[r2SCAN] Al3 B4 In1 O12 (R32): u_rms,∥c(In, 298 K) = 0.069 Å, rms thermal displacement of In atoms normal to the c axis at 298 K = 0.066 Å, u_rms,∥c(Al, 298 K) = 0.059 Å, rms thermal displacement of Al atoms normal to the c axis at 298 K = 0.055 Å, u_rms,∥c(B, 298 K) = 0.070 Å, rms thermal displacement of B atoms normal to the c axis at 298 K = 0.057 Å
[r2SCAN] zinc hafnium oxide Zn2HfO4 (C2/m): r.m.s. amplitude of vibration of zinc parallel to the a axis at 298 K = 0.087 Å, root mean square displacement (RMSD) of Zn along the crystallographic b axis at 298 K = 0.080 Å, u_rms,∥c(Zn, 298 K) = 0.083 Å, r.m.s. amplitude of vibration of hafnium parallel to the a axis at 298 K = 0.075 Å, root mean square displacement (RMSD) of Hf along the crystallographic b axis at 298 K = 0.059 Å, u_rms,∥c(Hf, 298 K) = 0.070 Å
[r2SCAN] barium silver gold sulfide BaAgAuS2 (Cmme): r.m.s. amplitude of vibration of silver parallel to the a axis at 298 K = 0.150 Å, root mean square displacement (RMSD) of Ag along the crystallographic b axis at 298 K = 0.152 Å, u_rms,∥c(Ag, 298 K) = 0.164 Å, r.m.s. amplitude of vibration of barium parallel to the a axis at 298 K = 0.131 Å, root mean square displacement (RMSD) of Ba along the crystallographic b axis at 298 K = 0.154 Å, u_rms,∥c(Ba, 298 K) = 0.107 Å
[r2SCAN] yttrium copper antimonide YCuSb2 (P4/nmm): u_rms,∥c(Y, 298 K) = 0.099 Å, rms thermal displacement of Y atoms normal to the c axis at 298 K = 0.090 Å, u_rms,∥c(Cu, 298 K) = 0.114 Å, rms thermal displacement of Cu atoms normal to the c axis at 298 K = 0.155 Å, u_rms,∥c(Sb, 298 K) = 0.114 Å, rms thermal displacement of Sb atoms normal to the c axis at 298 K = 0.085 Å